{"compound": "CoCu8", "space_group": "I4/mmm", "system": "(001) surface, 3.6 Å film", "method": "r2SCAN+rVV10", "spin polarisation near the Fermi level [%]": -17.13, "largest spin moment on one atom [μB]": 1.994}
{"compound": "tetragonal Fe-Cu compound FeCu₈ (100)", "space_group": "No. 139", "system": "7.6 Å thick layer", "method": "r²SCAN", "remark": "not the ground state; doubtful", "spin polarisation near the Fermi level [%]": -30.29}
{"compound": "cubic Sr₂TiRuO₆ (strontium titanium ruthenium oxide)", "space_group": "No. 225", "method": "r²SCAN", "spin polarisation near the Fermi level [%]": -96.92, "shear modulus (Hill average) [GPa]": 103.8, "Young's modulus (Hill average) [GPa]": 263.9, "elastic constant C11 [GPa]": 352.7, "elastic constant C12 [GPa]": 112.8, "elastic constant C44 [GPa]": 94.14}
{"compound": "rhombohedral Co-Cu compound Co₃Cu₅ (112̄0)", "space_group": "No. 166", "system": "3.7 Å thick layer", "method": "r²SCAN", "remark": "doubtful", "spin polarisation near the Fermi level [%]": -42.34}
{"compound": "trigonal Y-Cu-Bi compound Y₆CuBi₂", "space_group": "No. 157", "method": "r²SCAN", "spin polarisation near the Fermi level [%]": 8.42, "largest spin moment on one atom [μB]": 0.549}
{"compound": "SrPdMnGe2", "space_group": "I-4m2", "system": "neutral Mn-on-Pd antisite, 25-atom cell", "method": "mBEEF", "remark": "doubtful: the run may have ended in a false, metastable or unconverged electronic or spin state", "spin polarisation near the Fermi level [%]": 16.21, "net spin moment of the cell [μB]": 22.57}
{"compound": "tetragonal Ta-V-Fe compound TaV₂Fe₃", "space_group": "No. 123", "system": "Vac_Ta (q = 0) center, supercell size: 24 atoms", "method": "GGA-PBEsol", "spin polarisation near the Fermi level [%]": 1.28, "net spin moment of the cell [μB]": 1.435, "largest spin moment on one atom [μB]": 0.230}
{"compound": "MnB₄ (manganese tetraboride)", "system": "(010)-oriented slab, ~11 Å thick", "method": "HISS", "spin polarisation near the Fermi level [%]": -5.94, "largest spin moment on one atom [μB]": 2.442}
{"compound": "Co2Ni2GeSi3", "space_group": "Fmm2", "system": "(110) surface, 8.8 Å film", "method": "r²SCAN", "remark": "doubtful", "spin polarisation near the Fermi level [%]": -35.10}
{"compound": "monoclinic Mn-Fe-Ni compound Mn₂Fe₃Ni₅", "space_group": "No. 10", "system": "V_Fe (q = 0) center (next to 3 Fe, 1 Mn and 8 Ni), supercell size: 30 atoms", "method": "GGA-PBEsol", "remark": "doubtful", "spin polarisation near the Fermi level [%]": -17.19, "net spin moment of the cell [μB]": 26.72, "largest spin moment on one atom [μB]": 2.691}
{"compound": "tetragonal Ti-Ni-Zn compound Ti₂Ni₉Zn", "space_group": "No. 123", "system": "V_Ti (q = 0) center, supercell size: 48 atoms", "method": "GGA-PBEsol", "spin polarisation near the Fermi level [%]": -25.17}
{"compound": "cubic Fr₂MoCl₆ (francium molybdenum chloride)", "space_group": "No. 225", "system": "V_Fr (q = 0) center, supercell size: 36 atoms", "method": "MS0", "spin polarisation near the Fermi level [%]": 100, "net spin moment of the cell [μB]": 6.997, "largest spin moment on one atom [μB]": 1.488}
{"compound": "tetragonal YFePdSi₂ (yttrium iron palladium silicide)", "space_group": "No. 119", "system": "(100)-oriented surface, 5.9 Å thick layer", "method": "r²SCAN", "spin polarisation near the Fermi level [%]": -8.80, "largest spin moment on one atom [μB]": 2.451}
{"compound": "tetragonal Zr-Mn-Rh compound Zr₄MnRh₃ (110)", "space_group": "No. 123", "system": "6.8 Å thick layer", "method": "r2SCAN+rVV10", "spin polarisation near the Fermi level [%]": -24.34, "largest spin moment on one atom [μB]": 3.691}
{"compound": "rhombohedral CuSbF₆ (copper(I) hexafluoroantimonate)", "space_group": "No. 148", "method": "EV93", "remark": "doubtful", "spin polarisation near the Fermi level [%]": -14.34}
{"compound": "tetragonal HoCuAs₂ (holmium copper arsenide)", "space_group": "No. 129", "system": "(100)-oriented surface, 3.9 Å thick layer", "method": "GGA-PBEsol", "spin polarisation near the Fermi level [%]": -60.17, "largest spin moment on one atom [μB]": 3.527}
{"compound": "Ti-Co-Al compound TiCo₂Al", "system": "(100)-oriented slab, approximately 9 Å thick, indexed in the ordered unit cell, with Mg on the outermost Al sites", "method": "vdW-DF-C09", "spin polarisation near the Fermi level [%]": -23.03, "largest spin moment on one atom [μB]": 0.985}
{"compound": "orthorhombic Mg-Mn-Ni compound Mg₄MnNi₇", "space_group": "No. 20", "system": "mid pair", "method": "HSE06", "remark": "doubtful", "spin polarisation near the Fermi level [%]": -11.14, "net spin moment of the cell [μB]": 15.03}
{"compound": "tetragonal YFeIrSi₂ (yttrium iron iridium silicide)", "space_group": "No. 119", "system": "(100)-oriented surface, 6.0 Å thick layer", "method": "GGA-PBEsol", "remark": "doubtful", "spin polarisation near the Fermi level [%]": -28.39}
{"compound": "monoclinic Co₂Hf₃Ge₄ (cobalt hafnium germanide)", "space_group": "No. 12", "system": "Si_Ge center (3-fold site), 1 out of 16", "method": "HSE12", "spin polarisation near the Fermi level [%]": 6.15, "largest spin moment on one atom [μB]": 1.726}
{"compound": "Rh2NiSn", "space_group": "Fm-3m", "system": "Ag substituting for Rh, 1 in 16", "method": "AM05", "remark": "doubtful: the average over energy may be far from the value at the Fermi level itself, and can even change the other way", "spin polarisation near the Fermi level [%]": -36.27}
{"compound": "tetragonal Hf-Ta-Mn-Au compound HfTa₃Mn₂Au₁₈", "space_group": "No. 107", "method": "r²SCAN", "spin polarisation near the Fermi level [%]": -11.16, "largest spin moment on one atom [μB]": 4.585, "energy of mixing from Hf2MnAu9 and Ta2MnAu9 in the P4/mmm structure [meV/atom]": -4.192}
{"compound": "B2 VRu", "system": "Mn_V center, with 12.5% manganese", "method": "r2SCAN+rVV10", "spin polarisation near the Fermi level [%]": 53.16, "net spin moment of the cell [μB]": 8.289, "largest spin moment on one atom [μB]": 3.836}
{"compound": "tetragonal Mn-Ag-Al compound MnAgAl₂ (110)", "space_group": "No. 123", "system": "3.9 Å thick layer", "method": "MS-B86bl", "spin polarisation near the Fermi level [%]": -39.19, "largest spin moment on one atom [μB]": 3.633}
{"compound": "monoclinic NbCo₂Te₃ (niobium cobalt telluride)", "space_group": "No. 11", "method": "r2SCAN+rVV10", "remark": "doubtful: differences from other cells or methods may come from unequal k-meshes, smearings or other settings", "spin polarisation near the Fermi level [%]": -43.32}
{"compound": "tetragonal Fe-Pd-Ni compound Fe₄Pd₄Ni (001)", "space_group": "No. 139", "system": "7.2 Å thick layer", "method": "SOGGA", "remark": "doubtful", "spin polarisation near the Fermi level [%]": -67.68}
{"compound": "trigonal Sr₃Mn₂FeO₉ (strontium manganese iron oxide)", "space_group": "No. 156", "system": "Sc_Sr center (site 2 of 3), 1 out of 9", "method": "r²SCAN", "remark": "doubtful", "spin polarisation near the Fermi level [%]": 70.88}
{"compound": "Sr5Ir3O12", "space_group": "P-62m", "system": "Ru substituting for Ir, 1 in 6", "method": "HSE06", "spin polarisation near the Fermi level [%]": 84.02, "net spin moment of the cell [μB]": 1, "largest spin moment on one atom [μB]": 1.297}
{"compound": "Fr2CuF6", "space_group": "Fm-3m", "system": "Cl substituting for F, 1 in 24", "method": "rVV10+U", "spin polarisation near the Fermi level [%]": -4.91, "net spin moment of the cell [μB]": 4.731, "largest spin moment on one atom [μB]": 0.620}
{"compound": "tetragonal Rb₂VCl₅Br", "space_group": "No. 107", "system": "Vac_Br (q = 0) center, supercell size: 36 atoms", "method": "r2SCAN+D3(BJ)", "spin polarisation near the Fermi level [%]": 99.91, "net spin moment of the cell [μB]": 5}
{"compound": "cubic Mn-Rh-Al compound MnRh₂Al (110)", "space_group": "No. 225", "system": "6.3 Å thick layer", "method": "GGA-PBEsol", "remark": "doubtful", "spin polarisation near the Fermi level [%]": 33.43}
{"compound": "NiO", "space_group": "Fm-3m", "system": "Sb substituting for Ni, 1 in 16", "method": "GGA-PBEsol", "remark": "not the ground state", "spin polarisation near the Fermi level [%]": -35.16}